Calculated properties

crystal & symmetry & system & method & computed smallest direct gap [eV] \\
\hline
ordered Mg$_{0.5}$Zn$_{0.5}$Te & P3m1, No. 156 & - & DFT (PBE) & 1.379 \\
ordered GeSe$_{0.375}$Te$_{0.625}$ & Cm, No. 8 & (001) biaxial strain, ε = +3% & r2SCAN meta-GGA & 0.586 \\